4H-SiC, Si-site vanadium neighboring C-site F, 4H polytype, charge +3, spin 1/2, on the quasi-cubic site of C and the quasi-cubic site of Si, about C1 symmetry, nucleus: C with 3 Si at 1.86 to 1.92 Å and 1 V at 1.89 Å, 1.89 Å from the atom with the most spin by hybrid DFT (HSE06) => ¹³C isotropic hyperfine parameter a_iso -17.5 MHz, anisotropic ¹³C HFC A_aniso (A∥ = A_iso + 2A_aniso) -1.65 MHz, integrated spin magnetization in the atom's Voronoi volume -0.040 electrons, site-projected net spin of s character (PAW sphere) -0.003 electrons, spin-up minus spin-down p occupation in the atom's PAW sphere -0.029 electrons
diamond (C), Mg on a lattice site neighboring B on a lattice site, charge +1, spin 1, about C3v symmetry, nucleus: C with 4 C at 1.53 to 1.54 Å, 2.35 Å from the atom with the most spin, mean of 6 alike by r2SCAN on HSE06 geometries (remark: in a test radical the isotropic part was over 25% off the all-electron value) => ¹³C isotropic hyperfine parameter a_iso 12.5 MHz, anisotropic ¹³C HFC A_aniso (A∥ = A_iso + 2A_aniso) 2.64 MHz